First-principles data

When SnSr2SbP2 (P4mm, tetragonal) is calculated with r2SCAN+SOC, the volume is 28.8 Å³ per atom.

We ran PET-OMat-S (machine-learned potential) on VTiHfN3 (Imm2, orthorhombic) and found that its volume is 10.2 Å³ per atom.